G0W0 and the Wannier-Mott model, for the lowest exciton, which may be dark or indirect predicts that LuN (Fm-3m) (on the r2SCAN structure) (remark: estimated for the indirect exciton, with the direct one at 1.57 eV, and with the binding by the Wannier–Mott model) has a calculated Eg,opt of 0.87 eV. As measured, it has a band gap of 1.6 eV (rock-salt). r²SCAN+rVV10 predicts that Ba₆RhO₂ (C2/m) has a density of states at the Fermi energy of 0.43 per eV per atom. r²SCAN predicts that the interface between a-Ti₀.₇Ga₀.₃O₁.₈₅ and single-layer MoTe₂ (remark: a learned potential made the glass; this method failed its lab check) has a density of the insulating layer of 3.751 g/cc and an ion-clamped dielectric constant of the insulator of 4.312. r²SCAN gives Cu₂CdSiTeSe₃ (Cm) a r.m.s. amplitude of vibration of copper parallel to the a axis at 298 K of 0.136 Å, a √⟨u_b²⟩ of Cu at 298 K of 0.133 Å, an rms thermal displacement of Cu atoms parallel to c at 298 K of 0.139 Å, a r.m.s. amplitude of vibration of cadmium parallel to the a axis at 298 K of 0.124 Å, a √⟨u_b²⟩ of Cd at 298 K of 0.131 Å and an rms thermal displacement of Cd atoms parallel to c at 298 K of 0.135 Å. r²SCAN+rVV10 with HSE06 band edges predicts that the Gd_Sb defect in ScSbSe₃ (P2₁/m) (defect formation energy minimized over growth conditions) has a formation energy at the VBM for charge state 0 of 0.29 eV. r²SCAN+rVV10 predicts that rhombohedral MgPSe₃(0001) with a 4H SiC(0001)A overlayer has a work of separation (WoS) of 1.85 J m-2, a shortest nearest-neighbour distance across the interface of 1.85 Å and an interface dipole potential step ΔV of -0.63 eV. r²SCAN gives MgPuS₂ (P3̄m1) a spin polarization P at the Fermi energy of -34 %. r²SCAN+U shifted to the HSE06 gap predicts that Li₂Ni₃RhO₈ (C2/m) has a linear absorption coefficient (direct transitions, 589 nm) of 15 per μm and a theoretical maximum power conversion efficiency of a 0.5 μm thick solar cell from direct absorption of 32.8 %. r²SCAN + spin-orbit coupling predicts that MnCrNbO₆ (P4₂nm) has an anisotropy constant K of -0.0048 MJ/m³ and a MAE of -0.0014 meV per magnetic atom. r²SCAN gives SrAuZn₂In (I4mm) an electric field gradient (EFG) Vzz at gold nuclei of 0.03 ×10²¹ V/m². r²SCAN + spin-orbit coupling predicts that Cr2Ni9Pd (P4/mmm) has a mL(Cr) with spins along the c direction of 0.005 μB, a mL(Pd) with spins along the c direction of 0.029 μB, a Cr orbital magnetic moment (spin quantization axis along a) of 0.006 μB and a Pd orbital magnetic moment (spin quantization axis along a) of 0.028 μB. r²SCAN + spin-orbit coupling gives 6-MnP4 (P-1) (remark: The undoped crystal's own electrons and holes change the coefficient by 10 μV/K or more up to 10¹⁸ per cm³ at 600 K and up to 10¹⁹ at 900 K, and the second set's often at heavier doping and lower temperature too. Those values hang on the gap, and on giving electrons and holes the same relaxation time. r2SCAN usually makes a gap too narrow) an intrinsic electrical conductivity in the most conductive direction divided by the relaxation time at 300 K of 7.6e-06 ×10¹⁸ per Ω m s and an undoped electrical conductivity normalised by relaxation time τ (second principal axis, 300 K) of 5.5e-06 ×10¹⁸ per Ω m s. r²SCAN predicts that Ti₂FeB₂ (Cmmm) has a mean spins by Hirshfeld partitioning (Fe) of 1.38 μB. r²SCAN gives Ca2Pt4ZnSi3 (P-4m2) a spectral extent of optical hyperbolicity of 0.00 eV. r²SCAN predicts that Mn₅Ga₂Al (I4/mmm) has a Poisson's ratio of 0.18. r²SCAN+rVV10 predicts that vanadium dioxide fluoride (Pnma) has a V root mean square displacement (1D RMSD) at 0 K of 0.041 Å, an O root mean square displacement (1D RMSD) at 0 K of 0.061 Å and a F root mean square displacement (1D RMSD) at 0 K of 0.067 Å. G0W0@r²SCAN, plus r²SCAN's shift by spin-orbit coupling predicts that lanthanum copper oxyselenide (P4/nmm) (geometry: r2SCAN) has a calculated minimum direct band gap of 2.77 eV. In experiments on it, the band gap is 2.8 eV (ZrCuSiAs type). r²SCAN gives Mg₈Ir₂Bi (Cm) an electric field gradient (EFG) Vzz at iridium nuclei of 5.92 ×10²¹ V/m², an asymmetry parameter of the electric field gradient at Ir of 0.90, an absolute value of eQV_zz/h at the iridium nucleus of 117 MHz, a position of the highest-frequency peak in the iridium NQR spectrum of 65.9 MHz and an asymmetry parameter of the electric field gradient at Bi of 0.14. r²SCAN gives Fe₄Al₁₃ (C2/m) a mean net atomic charge of Fe from Bader analysis of -4.10 e. r²SCAN + spin-orbit coupling predicts that LaSc₂Fe₉ (R3̄m) has an anisotropy constant K of -0.67 MJ/m³ and a MAE of -0.084 meV per magnetic atom. r²SCAN with HSE06 band edges predicts that Ca on La's site in cubic La2O3 (Ia-3) (site 24d at 0.28 0 0.25, in the growth that favours it most) (remark: further charges may be stable) has an energy of defect formation with the Fermi level at the gap centre of 0.12 eV. vdW-DF3-opt2 gives MgCu2 (Fd-3m) a c33 of 133 GPa, a c44 of 45.6 GPa and a c66 of 45.6 GPa. As measured, it has a C44 of 42.3 GPa. HSE gives lacunar spinel GaMo₄Se₈ a maximum absolute local magnetic moment on Mo (atomic-sphere integration) of 0.21 μB. r²SCAN shifted to the HSE06 gap gives Li4RhSnO6 (C2) a linear absorption coefficient (direct transitions, 589 nm) of 23 per μm.